Simulation summary

crystal; symmetry; system; method; integrated spin density summed over all N sites [electrons]; integrated spin density summed over all Rh sites [electrons]; integrated spin density summed over all Si sites [electrons]
beta-Si3N4; P63/m; interstitial Rh, charge +1, spin 1, about S6 symmetry; r2SCAN on HSE06 geometries; 0.40; 1.60; 0.00